r2SCAN+rVV10 run on a free-standing (010) film of 6 cation layers cut from monoclinic (P21/c) ZrO2, at +3% biaxial strain, bare (remark: not checked against measurements; the k-mesh can miss a band edge) finished: electron affinity (from the bulk band edge, mean of both faces) = 3.75 eV
one-shot HSE06 on r2SCAN+rVV10 orbitals and geometries run on a free-standing (001) film of 6 cation layers cut from monoclinic (P21/c) HfO2, with 2 HCl taken up on each face per 26 Å² cell (remark: not checked against measurements; sensitive to the arrangement of H; the k-mesh can miss a band edge) finished: electron affinity (from the bulk band edge, mean of both faces) = 3.94 eV